Relaxed structures from a DFT study of S on As's site next to a vacancy of Ga in InGaAs2 (P-4m2)

They can include metastable forms and reference structures, such as a clean host or a free molecule. Learned potentials proposed many of the starting structures, and made any amorphous part.

A periodic cell (As127Ga63In64S, charge -1, net moment 1 μB), relaxed in HSE06:
255
Lattice="-16.6389 0 11.8529 16.6389 0 11.8529 0 16.6389 -11.8529" pbc="T T T"
As 0.022 14.588 -10.217
Ga -2.079 14.574 -8.894
Ga 2.101 14.616 -8.766
In 4.044 16.629 -6.012
In 0.003 8.315 -5.917
In -4.154 12.483 -5.93
In 0.008 12.485 -5.921
In 4.152 12.481 -5.92
In 8.317 16.634 -5.926
As -4.15 14.574 -4.35
As 0.012 14.597 -4.374
As 4.157 14.578 -4.352
As -0.001 6.234 -4.316
As -4.156 10.402 -4.331
As 0 10.398 -4.328
As 4.159 10.395 -4.326
As -8.324 14.564 -4.323
As 8.317 14.553 -4.332
Ga -2.087 6.245 -2.959
Ga -6.237 10.403 -2.965
Ga -2.076 10.399 -2.959
Ga 2.078 10.392 -2.955
Ga 6.239 10.398 -2.961
Ga -6.229 14.566 -2.973
Ga -2.058 14.573 -2.992
Ga 2.079 14.558 -2.987
Ga 6.225 14.563 -2.978
Ga 10.391 14.552 -2.966
Ga 2.064 6.22 -2.919
Ga -10.406 14.563 -2.947
As -2.077 8.319 -1.585
As 2.079 8.315 -1.577
As -6.233 12.485 -1.6
As -2.072 12.491 -1.609
As 2.078 12.481 -1.601
As 6.236 12.484 -1.6
As 10.379 16.635 -1.604
In -0.064 0.021 0.039
In -0.064 4.139 0.039
In -4.161 8.321 0.003
In 0 8.28 0.022
In 4.164 8.318 0.016
In -12.475 12.481 0.016
In -8.314 12.481 0
In -4.149 12.484 -0.008
In 0.002 12.469 -0.003
In 4.157 12.484 -0.004
In 8.313 12.48 -0.002
In 12.477 12.478 0.003
In 12.449 16.631 -0.005
In 4.151 4.172 0.069
In -12.488 16.628 0.069
S -0.221 2.08 1.513
As -4.221 2.08 1.573
As 4.252 2.08 1.633
As -8.328 6.237 1.594
As -4.167 6.241 1.597
As 0.022 6.211 1.636
As 8.329 6.242 1.597
As 4.151 6.266 1.629
As -12.48 10.388 1.597
As -8.322 10.398 1.596
As -4.156 10.405 1.595
As 0.001 10.387 1.593
As 4.159 10.411 1.597
As 8.317 10.401 1.596
As 12.482 10.395 1.595
As -12.488 14.533 1.629
As -8.31 14.557 1.597
As -4.149 14.564 1.589
As 0.004 14.559 1.587
As 4.157 14.567 1.591
As 8.311 14.562 1.594
As 12.472 14.558 1.597
Ga -2.132 2.08 2.896
Ga 6.294 2.08 3.005
Ga -6.247 6.237 2.962
Ga -2.079 6.225 2.959
Ga 6.245 6.227 2.967
Ga -14.559 10.39 2.97
Ga -10.404 10.399 2.971
Ga -6.24 10.4 2.961
Ga -2.075 10.394 2.967
Ga 2.08 10.409 2.97
Ga 6.235 10.4 2.971
Ga 10.399 10.399 2.961
Ga 14.564 10.405 2.967
Ga -10.394 14.573 2.967
Ga -6.23 14.563 2.959
Ga -2.071 14.56 2.961
Ga 2.079 14.567 2.964
Ga 6.232 14.562 2.966
Ga 10.392 14.562 2.962
Ga 2.101 6.184 3.087
As 2.127 0.189 4.101
As 2.126 3.972 4.101
As -2.032 0.023 4.303
As -2.032 4.138 4.303
As -6.237 4.158 4.335
As -10.407 8.313 4.34
As -6.242 8.318 4.332
As -2.075 8.313 4.33
As 2.079 8.343 4.334
As 6.236 8.319 4.333
As 10.401 8.319 4.329
As -14.56 12.456 4.334
As -10.403 12.48 4.333
As -6.238 12.481 4.329
As -2.075 12.481 4.333
As 2.079 12.493 4.335
As 6.232 12.486 4.34
As 10.397 12.481 4.332
As 14.564 12.487 4.33
As 6.237 4.167 4.357
As -10.401 16.632 4.357
In 0.158 0.014 5.806
In 0.158 4.147 5.807
In 4.044 4.17 5.841
In -8.317 0.003 5.932
In -4.12 0.014 5.894
In -4.12 4.146 5.894
In -12.482 4.157 5.94
In -8.317 4.158 5.932
In 8.317 4.165 5.927
In 12.483 4.162 5.925
In -12.487 8.308 5.943
In -8.322 8.316 5.93
In -4.154 8.316 5.922
In 0.008 8.314 5.932
In 4.153 8.318 5.933
In 8.316 8.322 5.922
In 12.481 8.322 5.925
In -8.323 12.477 5.922
In -4.158 12.477 5.925
In 0.003 12.484 5.935
In 4.152 12.491 5.943
In 8.316 12.483 5.93
In -4.156 16.637 5.925
As -12.488 2.08 7.543
As -8.325 2.08 7.533
As -4.148 2.08 7.507
As 0.025 2.08 7.452
As 4.152 2.08 7.462
As 8.314 2.08 7.516
As 12.471 2.08 7.519
As -12.496 6.227 7.548
As -8.324 6.235 7.53
As -4.15 6.226 7.503
As 0.012 6.203 7.479
As 4.157 6.222 7.501
As 8.318 6.246 7.521
As 12.476 6.243 7.522
As -8.319 10.398 7.522
As -4.156 10.397 7.521
As 0 10.401 7.525
As 4.159 10.405 7.527
As 8.32 10.402 7.522
As -4.163 14.557 7.522
As -0.001 14.565 7.537
As 4.143 14.572 7.548
Ga -2.041 2.08 8.841
Ga 2.087 2.08 8.84
Ga -14.564 2.08 8.925
Ga -10.407 2.08 8.912
Ga -6.229 2.08 8.881
Ga 6.206 2.08 8.851
Ga 10.385 2.08 8.883
Ga 14.546 2.08 8.889
Ga -10.406 6.236 8.906
Ga -6.229 6.233 8.88
Ga -2.058 6.226 8.861
Ga 2.079 6.241 8.866
Ga 6.225 6.236 8.875
Ga 10.391 6.247 8.887
Ga -6.237 10.396 8.888
Ga -2.076 10.401 8.894
Ga 2.078 10.407 8.897
Ga 6.239 10.401 8.892
Ga -2.087 14.555 8.894
Ga 2.064 14.579 8.934
As -2.068 0.009 10.235
As 2.079 0.004 10.235
As 6.228 0.006 10.241
As -2.068 4.151 10.235
As 2.079 4.156 10.235
As 6.228 4.154 10.241
As 10.379 4.164 10.249
As -2.072 8.309 10.244
As -10.413 0.003 10.284
As -6.234 0.003 10.255
As -14.581 4.134 10.326
As -10.413 4.157 10.284
As -6.234 4.157 10.255
As 14.532 4.159 10.256
As -10.399 8.322 10.264
As -6.233 8.314 10.253
As 2.078 8.318 10.252
As 6.236 8.315 10.253
As 10.398 8.325 10.26
As -6.241 12.475 10.26
As -2.077 12.48 10.267
As 2.079 12.484 10.275
As 6.24 12.478 10.264
In -4.143 0.003 11.839
In 0.009 -0.001 11.837
In 4.149 0.002 11.837
In 8.298 0.001 11.844
In -4.143 4.157 11.839
In 0.009 4.161 11.837
In 4.149 4.158 11.837
In 8.298 4.16 11.844
In 12.449 4.169 11.847
In -4.149 8.316 11.845
In 0.002 8.33 11.85
In 4.157 8.315 11.849
In -8.314 0 11.858
In -8.314 4.161 11.858
In -8.314 8.318 11.853
In 8.313 8.319 11.851
In 0 12.52 11.875
As -8.287 2.08 13.449
As -4.141 2.08 13.441
As 0.006 2.08 13.438
As 4.151 2.08 13.441
As 8.295 2.08 13.444
As -4.149 6.236 13.442
As 0.004 6.241 13.44
As 4.157 6.232 13.444
As 0.001 10.412 13.446
Ga -6.214 2.08 14.818
Ga -2.066 2.08 14.814
Ga 2.078 2.08 14.815
Ga 6.222 2.08 14.818
Ga 10.365 2.08 14.818
Ga -6.23 6.237 14.812
Ga -2.071 6.239 14.814
Ga 2.079 6.233 14.816
Ga 6.232 6.237 14.819
As -6.234 -0.001 16.186
As -2.072 0.001 16.186
As 2.081 0.005 16.19
As 6.236 0.003 16.192
As 10.402 0.002 16.188
As -6.234 4.161 16.186
As -2.072 4.159 16.186
As 2.081 4.155 16.19
As 6.236 4.158 16.193
As -2.075 8.319 16.186
As 2.079 8.306 16.188
In 0.003 0.003 17.79
In 4.157 0.004 17.793
In 0.003 4.157 17.79
As 0.001 2.08 19.392
As -2.107 0.001 22.109
As 2.058 0.026 22.179

A periodic cell (As127Ga63In64S, charge -2), relaxed in HSE06:
255
Lattice="-16.6389 0 11.8529 16.6389 0 11.8529 0 16.6389 -11.8529" pbc="T T T"
As 0.021 14.609 -10.239
Ga -2.058 14.567 -8.886
Ga 2.079 14.516 -8.829
S 2.079 16.416 -7.437
In 0.025 16.607 -5.958
In 4.133 16.607 -5.958
In -4.16 12.479 -5.928
In -0.007 12.459 -5.919
As 0.005 6.23 -4.313
As -4.163 10.399 -4.331
As -0.003 10.385 -4.322
As 4.161 10.385 -4.322
As 0.002 14.546 -4.333
As 4.156 14.546 -4.333
As -8.322 14.562 -4.328
As -4.156 14.566 -4.341
As 8.314 14.566 -4.341
Ga -6.245 10.401 -2.962
Ga -2.085 10.388 -2.956
Ga 6.243 10.389 -2.956
Ga -6.235 14.564 -2.969
Ga -2.079 14.556 -2.967
Ga 2.079 14.55 -2.961
Ga 6.237 14.556 -2.967
Ga 10.393 14.565 -2.969
Ga -2.079 6.224 -2.947
Ga 2.079 6.203 -2.919
Ga 2.079 10.381 -2.95
Ga -10.403 14.576 -2.949
As -2.078 8.315 -1.588
As 2.079 8.31 -1.581
As -6.242 12.483 -1.595
As -2.081 12.478 -1.595
As 2.079 12.472 -1.591
As 6.239 12.478 -1.595
In -4.16 8.312 0.003
In 0 8.291 0.022
In 4.158 8.291 0.022
In 8.318 8.312 0.003
In -12.494 12.519 0.032
In -8.324 12.489 0.004
In -4.161 12.48 0.002
In -0.002 12.476 0.005
In 4.16 12.476 0.005
In 8.32 12.48 0.002
In 12.482 12.489 0.004
In -0.012 0.153 0.088
In -0.008 4.046 0.103
In 4.166 4.047 0.102
As -4.179 2.083 1.595
As -8.326 6.233 1.587
As -4.157 6.235 1.595
As 0.017 6.226 1.604
As 4.141 6.226 1.604
As 8.315 6.235 1.594
As -12.481 10.403 1.594
As -8.321 10.4 1.595
As -4.158 10.399 1.597
As 0.001 10.398 1.595
As 4.157 10.398 1.595
As 8.316 10.399 1.597
As 12.479 10.4 1.595
As -12.502 14.609 1.614
As -8.331 14.568 1.596
As -4.16 14.566 1.592
As 0 14.566 1.592
As 4.158 14.566 1.592
As 8.318 14.566 1.592
As 12.489 14.568 1.596
As 0.185 2.089 1.792
As 3.973 2.089 1.792
Ga -2.009 2.114 2.838
Ga -6.237 6.234 2.954
Ga -2.058 6.226 2.958
Ga 6.216 6.226 2.958
Ga -10.404 10.396 2.966
Ga -6.24 10.399 2.964
Ga -2.074 10.399 2.97
Ga 2.079 10.412 2.974
Ga 6.232 10.399 2.97
Ga 10.398 10.399 2.964
Ga 14.562 10.396 2.966
Ga -10.422 14.567 2.967
Ga -6.248 14.567 2.958
Ga -2.081 14.566 2.965
Ga 2.079 14.573 2.968
Ga 6.239 14.566 2.965
Ga 10.406 14.567 2.958
Ga 2.079 6.19 3.057
As 2.079 4.001 4.125
As -2.044 0.028 4.289
As -6.239 4.16 4.331
As -2.063 4.151 4.317
As 6.221 4.151 4.317
As -10.402 8.313 4.333
As -6.239 8.317 4.33
As -2.075 8.32 4.33
As 2.079 8.344 4.33
As 6.233 8.32 4.33
As 10.397 8.317 4.33
As -10.401 12.476 4.331
As -6.239 12.483 4.329
As -2.077 12.486 4.334
As 2.079 12.498 4.335
As 6.235 12.486 4.334
As 10.397 12.483 4.329
As 14.559 12.476 4.331
As -14.56 12.425 4.351
In 0.124 4.21 5.803
In 4.034 4.21 5.803
In -8.306 0.004 5.927
In -4.112 0.005 5.902
In 8.27 0.005 5.902
In -12.48 4.152 5.942
In -8.315 4.16 5.926
In -4.129 4.165 5.9
In 8.287 4.165 5.9
In 12.473 4.16 5.927
In -12.48 8.301 5.937
In -8.318 8.314 5.927
In -4.15 8.322 5.923
In 0.009 8.322 5.93
In 4.149 8.322 5.93
In 8.308 8.322 5.923
In 12.476 8.314 5.927
In 16.638 8.301 5.937
In -12.474 12.459 5.934
In -8.321 12.479 5.925
In -4.159 12.485 5.928
In 0.002 12.493 5.938
In 4.156 12.493 5.938
In 8.317 12.485 5.928
As 0.032 2.104 7.436
As 4.126 2.104 7.436
As -12.483 2.081 7.543
As -8.317 2.081 7.524
As -4.148 2.083 7.502
As 8.306 2.083 7.502
As 12.475 2.081 7.524
As -12.486 6.23 7.539
As -8.322 6.238 7.526
As -4.157 6.238 7.514
As -0.001 6.227 7.505
As 4.159 6.227 7.505
As 8.315 6.238 7.514
As 12.48 6.238 7.526
As -8.318 10.399 7.521
As -4.155 10.404 7.525
As 0 10.408 7.527
As 4.158 10.408 7.527
As 8.313 10.404 7.525
As -4.159 14.562 7.525
As 0.005 14.569 7.537
As 4.153 14.569 7.537
Ga -2.042 2.074 8.833
Ga 2.079 2.075 8.842
Ga 6.2 2.074 8.833
Ga -14.56 2.086 8.943
Ga -10.395 2.083 8.91
Ga -6.225 2.081 8.878
Ga 10.383 2.081 8.878
Ga 14.553 2.083 8.91
Ga -10.402 6.224 8.906
Ga -6.232 6.239 8.883
Ga -2.068 6.241 8.873
Ga 2.079 6.248 8.866
Ga 6.226 6.241 8.873
Ga 10.39 6.239 8.883
Ga -6.236 10.401 8.891
Ga -2.073 10.413 8.901
Ga 2.079 10.416 8.9
Ga 6.231 10.413 8.901
Ga -2.078 14.576 8.904
Ga 2.079 14.602 8.931
As -2.071 0.007 10.238
As 2.079 0.005 10.241
As 6.229 0.007 10.238
As -2.067 4.148 10.231
As 6.225 4.148 10.231
As 2.079 4.155 10.231
As -10.42 0.002 10.275
As -6.237 0.002 10.253
As 10.395 0.002 10.253
As -14.56 4.151 10.322
As -10.424 4.158 10.281
As -6.235 4.16 10.251
As 10.393 4.16 10.251
As 14.582 4.158 10.281
As -10.403 8.315 10.265
As -6.24 8.32 10.257
As -2.08 8.32 10.254
As 2.079 8.323 10.254
As 6.238 8.32 10.254
As 10.398 8.32 10.257
As -6.239 12.483 10.258
As -2.068 12.492 10.275
As 2.079 12.496 10.27
As 6.226 12.492 10.275
In -8.326 0.014 11.846
In -4.152 0.006 11.839
In 0.003 0.002 11.841
In 4.155 0.002 11.841
In 8.31 0.006 11.84
In 12.484 0.014 11.846
In -8.323 4.154 11.845
In -4.147 4.154 11.834
In 0.006 4.159 11.834
In 4.152 4.159 11.834
In 8.305 4.154 11.834
In 12.481 4.153 11.845
In 0 8.325 11.849
In 4.158 8.325 11.849
In -12.469 0.153 11.94
In -4.157 8.32 11.851
In 8.315 8.32 11.851
In 0.013 12.519 11.885
As -8.302 2.083 13.448
As -4.147 2.081 13.443
As 0.004 2.082 13.441
As 4.154 2.082 13.441
As 8.305 2.081 13.443
As -4.155 6.233 13.44
As 0.001 6.236 13.44
As 4.157 6.236 13.44
As 0 10.403 13.447
Ga -10.472 2.114 14.691
Ga -6.234 2.084 14.806
Ga -2.073 2.081 14.814
Ga 2.079 2.081 14.817
Ga 6.231 2.081 14.814
Ga 10.392 2.084 14.806
Ga -6.243 6.234 14.807
Ga -2.078 6.234 14.813
Ga 2.079 6.226 14.815
Ga 6.236 6.234 14.813
Ga 2.079 10.37 14.817
As -10.436 0.028 16.142
As -6.257 0.004 16.185
As -2.083 0.004 16.19
As 2.079 0.008 16.194
As 6.241 0.004 16.19
As 10.415 0.004 16.185
As -6.242 4.16 16.184
As -2.077 4.158 16.188
As 2.079 4.155 16.192
As 6.235 4.158 16.188
As -2.079 8.313 16.186
As 2.079 8.298 16.19
In -4.175 0.004 17.78
In -0.004 0.01 17.795
In 4.162 0.01 17.795
In -0.001 4.152 17.795
As 0.002 2.081 19.396
As -2.061 0.002 22.128
As 2.079 0.017 22.171

A periodic cell (As127Ga63In64S), relaxed in DD-r2SCAN (8% exact exchange):
255
Lattice="-16.578 0 11.8196 16.578 0 11.8196 0 16.578 -11.8196" pbc="T T T"
As 0.01 14.542 -10.209
As 2.121 16.556 -7.539
In 0.004 8.278 -5.9
In -4.145 12.434 -5.912
In 0.001 12.433 -5.915
In 4.164 16.572 -5.937
As 0.005 6.206 -4.296
As -4.143 10.362 -4.316
As 0.001 10.36 -4.316
As 4.144 10.353 -4.311
As -8.305 14.516 -4.298
As -4.143 14.518 -4.332
As 0.007 14.523 -4.346
As 4.148 14.501 -4.32
As 8.291 14.501 -4.318
Ga -2.075 6.219 -2.952
Ga -6.215 10.366 -2.954
Ga -2.071 10.363 -2.955
Ga 2.071 10.356 -2.953
Ga -6.217 14.515 -2.96
Ga -2.07 14.519 -2.973
Ga 2.071 14.512 -2.969
Ga 6.22 14.506 -2.958
Ga 2.063 6.186 -2.906
Ga -10.38 14.525 -2.924
As -2.072 8.289 -1.59
As 2.072 8.283 -1.584
As -6.213 12.44 -1.598
As -2.067 12.443 -1.607
As 2.07 12.436 -1.602
As 6.216 12.432 -1.596
As 10.344 16.573 -1.604
In -0.046 0.039 0.02
In -0.046 4.105 0.02
In -8.29 8.289 0.001
In -4.146 8.294 0.002
In -0.001 8.258 0.008
In 4.151 8.281 0.002
In -12.427 12.442 0.002
In -8.284 12.438 0.003
In -4.14 12.439 -0.005
In 0 12.426 -0.004
In 4.143 12.435 -0.005
In 8.288 12.433 0.001
In 12.432 12.429 0.002
In 8.278 16.576 -0.001
In 12.407 16.567 -0.009
In 4.141 4.019 0.132
S -0.194 2.072 1.546
As -4.212 2.072 1.565
As -8.295 6.217 1.596
As -4.15 6.22 1.594
As 0.01 6.181 1.611
As 4.159 6.209 1.588
As 8.292 6.215 1.595
As 0 10.348 1.59
As -12.433 10.361 1.592
As -8.291 10.361 1.596
As -4.143 10.367 1.595
As 4.145 10.362 1.592
As 8.287 10.362 1.596
As 12.435 10.356 1.595
As -12.419 14.514 1.588
As -8.286 14.508 1.595
As -4.139 14.508 1.592
As 0.002 14.503 1.589
As 4.142 14.508 1.593
As 8.283 14.506 1.596
As 12.428 14.503 1.594
As 3.94 2.072 1.88
Ga -2.134 2.072 2.872
Ga -6.223 6.217 2.956
Ga -2.073 6.215 2.95
Ga 2.105 6.227 2.964
Ga 6.219 6.214 2.964
Ga -10.364 10.354 2.96
Ga -6.219 10.362 2.957
Ga -2.07 10.364 2.956
Ga 2.074 10.376 2.95
Ga 6.214 10.368 2.96
Ga 10.359 10.361 2.957
Ga -14.473 14.495 2.964
Ga -10.359 14.509 2.964
Ga -6.215 14.507 2.951
Ga -2.068 14.507 2.954
Ga 2.071 14.512 2.954
Ga 6.211 14.51 2.959
Ga 10.355 14.506 2.956
Ga 14.505 14.508 2.95
As -2.061 0.023 4.274
As -6.225 4.144 4.317
As -2.061 4.122 4.274
As 6.246 4.138 4.309
As 2.121 4.166 4.28
As -10.368 8.28 4.325
As -6.222 8.287 4.32
As -2.073 8.288 4.312
As 2.075 8.31 4.317
As 6.219 8.296 4.316
As 10.363 8.288 4.315
As -14.503 12.413 4.317
As -10.359 12.427 4.316
As -6.214 12.435 4.315
As -2.066 12.437 4.319
As 2.072 12.444 4.32
As 6.21 12.442 4.325
As 10.356 12.435 4.32
As 14.505 12.435 4.312
In 0.034 0.028 5.849
In 0.034 4.117 5.848
In -8.295 0.003 5.919
In -4.131 0.013 5.886
In -12.438 4.136 5.924
In -8.295 4.142 5.919
In -4.131 4.132 5.886
In 8.299 4.148 5.907
In 4.164 4.15 5.882
In -12.44 8.271 5.926
In -8.296 8.278 5.92
In -4.145 8.288 5.908
In 0.001 8.29 5.905
In 4.148 8.297 5.909
In 8.29 8.294 5.909
In 12.435 8.289 5.909
In -12.43 12.426 5.909
In -8.288 12.428 5.909
In -4.143 12.433 5.909
In 0.004 12.444 5.92
In 8.282 12.445 5.92
In 4.138 12.451 5.926
In -8.279 16.575 5.907
In -4.14 16.576 5.907
As -12.443 2.072 7.528
As -8.3 2.072 7.516
As -4.145 2.072 7.495
As 0.005 2.072 7.481
As 4.154 2.072 7.483
As 8.29 2.072 7.499
As 12.427 2.072 7.499
As -12.45 6.2 7.532
As -8.305 6.206 7.521
As -4.143 6.205 7.488
As 0.007 6.2 7.473
As 4.148 6.222 7.499
As 8.291 6.222 7.501
As 12.434 6.217 7.505
As -8.287 10.357 7.505
As -4.143 10.36 7.504
As 0.001 10.363 7.504
As 4.144 10.369 7.508
As 8.291 10.366 7.504
As -4.144 14.506 7.505
As 0.005 14.516 7.523
As 4.128 14.523 7.532
Ga -2.069 2.072 8.848
Ga 2.082 2.072 8.841
Ga -2.07 6.203 8.846
Ga -14.515 2.072 8.897
Ga -10.369 2.072 8.894
Ga -6.219 2.072 8.862
Ga 6.214 2.072 8.853
Ga 10.354 2.072 8.86
Ga 14.494 2.072 8.858
Ga -10.38 6.198 8.895
Ga -6.217 6.208 8.86
Ga 2.071 6.211 8.85
Ga 6.22 6.217 8.862
Ga 10.358 6.224 8.862
Ga -10.358 10.358 8.865
Ga -6.215 10.357 8.865
Ga -2.071 10.36 8.865
Ga 2.071 10.367 8.867
Ga 6.22 10.365 8.865
Ga -6.22 14.499 8.862
Ga -2.075 14.504 8.868
Ga 2.063 14.536 8.914
As -6.219 0.003 10.225
As -2.071 0.004 10.216
As 2.071 0.004 10.213
As 6.212 0.001 10.22
As -6.219 4.142 10.225
As -2.071 4.14 10.216
As 2.071 4.141 10.213
As 6.212 4.143 10.22
As 10.344 4.149 10.216
As 14.483 4.139 10.225
As -10.358 8.288 10.229
As -6.213 8.283 10.222
As -2.067 8.28 10.213
As 2.07 8.287 10.218
As 6.216 8.29 10.223
As 10.36 8.294 10.226
As -6.217 12.429 10.226
As -2.072 12.433 10.23
As 2.072 12.439 10.236
As 6.22 12.435 10.229
As -10.398 0.016 10.272
As -14.5 4.108 10.303
As -10.399 4.129 10.272
In -8.294 0.008 11.823
In -4.143 0.003 11.815
In 0.001 -0.001 11.812
In 4.139 0 11.813
In -8.294 4.137 11.823
In -4.143 4.142 11.815
In 0.001 4.146 11.812
In 4.139 4.145 11.813
In 8.278 4.146 11.819
In 12.407 4.155 11.811
In -8.284 8.285 11.822
In -4.14 8.283 11.814
In 0 8.296 11.816
In 4.143 8.287 11.815
In -0.001 12.465 11.828
In -12.437 0.126 11.951
As -8.292 2.072 13.421
As -4.142 2.072 13.413
As -0.001 2.072 13.408
As 4.135 2.072 13.41
As 8.264 2.072 13.411
As -4.139 6.215 13.412
As 0.002 6.22 13.409
As 4.142 6.215 13.412
As 0 10.375 13.41
Ga -10.416 2.072 14.724
Ga -6.219 2.072 14.773
Ga -2.071 2.072 14.773
Ga 2.067 2.072 14.774
Ga 6.2 2.072 14.779
Ga 10.324 2.072 14.778
Ga -6.215 6.215 14.771
Ga -2.068 6.215 14.773
Ga 2.071 6.21 14.774
Ga 6.211 6.212 14.779
Ga 2.074 10.347 14.77
Ga -2.07 10.359 14.775
As -10.332 0.006 16.129
As -6.207 -0.001 16.133
As -2.065 0.001 16.136
As 2.073 0.003 16.14
As 6.21 0.003 16.143
As 10.353 0.001 16.137
As -6.207 4.146 16.133
As -2.065 4.144 16.136
As 2.073 4.142 16.14
As 6.21 4.142 16.143
As -2.066 8.286 16.139
As 2.072 8.279 16.14
In 0.002 0.004 17.737
In 4.14 0.008 17.743
In -4.14 4.147 17.726
In 0.002 4.141 17.737
As 0 2.072 19.337
As -2.095 0.005 22.044
As 2.078 0.037 22.122
